Computed values

Mn2ZnC (P63/mmc) | r2SCAN | highest magnetic moment on any atom 2.56 μ_B | net magnetization 0.00 T | Fermi-level spin polarization magnitude 0.00 % | energetic preference for ferromagnetism over the lowest-lying alternative ordering -4 meV per magnetic atom
AgORb (#139) | r2SCAN | formation energy -0.86 eV per atom
Sb2OSe2 (P4/nmm) | HSE06+D3 | volume per atom 20.9 Å³/atom
CaCuIr (#74) | r2SCAN | rms Fermi velocity 4.41 10⁵ m/s | plasma frequency ωp along a 3.03 eV | b-axis plasma frequency 5.59 eV | c-axis plasma frequency 3.48 eV